First-principles data

When monoclinic In₄Se₃S in Cm is calculated with r2SCAN+D3(BJ), the ΔHf is -0.68 eV/atom. When the (010) surface of AuCuSn8 in C222 (11.6 Å film) is calculated with PBEsol, the average distance from each atom to its closest neighbor is 2.734 Å, the vertical distance between the film's topmost and bottommost nuclei is 8.578 Å and the shortest interatomic distance is 2.677 Å. We ran RPBE on monoclinic Ti₇C₂N₅ in C2/m and found that its average DOS within approximately ±0.4 eV of the Fermi level is 0.367 states/eV per atom. We ran r²SCAN on a neutral Cd vacancy (site 6 of 6) in Cd6Se5Te in P1 (24-atom cell) and found that its mean outward NN displacement Δr around the defect is -0.174 Å and its displacement d_max of the most displaced host atom is 0.315 Å. When monoclinic Al₂InGa₃P₆ in Cm is calculated with PBEsol, the mean separation ⟨d⟩ between indium and its 4 closest neighbors is 2.507 Å and the mean separation ⟨d⟩ between aluminum and its 4 closest neighbors is 2.366 Å. We ran PBE on substitutional Al on the Zn site in L12 NbZn₃ (1 in 24) (remark: doubtful: it includes the strain energy of another functional's geometry) and found that its substitution energy E_sub is -0.71 eV. We ran PBEsol on TaMoCo3Ni3 in Amm2 and found that its unit-cell parameter a is 4.095 Å, its lattice parameter b is 5.080 Å and its unit-cell parameter c is 8.805 Å. We ran PBE on rock-salt sodium fluoride(0 0 1) surface (11.4 Å film) and found that its electron affinity χ is 1.00 eV. We ran LDA on cubic MgIr₂Si(1 1 0) surface in Fm-3m (8.4 Å film) (remark: doubtful: it includes the strain energy of another functional's geometry) and found that its surface energy is 1.72 J/m^2. When monoclinic Ga₂HfMoO₈ in Cm is calculated with PBEsol, the ΔHf is -2.29 eV/atom. We ran vdW-DF-C09 on a 2D slab of rhombohedral GeSb₂Se₂Te₂ in R3m (1 layer) (remark: doubtful) and found that its electron affinity χ is 4.86 eV. We ran PBEsol on monoclinic SnPtTe₄ in C2/m and found that its unit-cell parameter a is 12.98 Å, its lattice parameter b is 4.128 Å, its unit-cell parameter c is 7.223 Å, its crystallographic density Dx is 8.355 g/cm^3, its average distance from each atom to its closest neighbor is 2.761 Å and its angle between the a and c axes of the conventional cell is 122.2 °.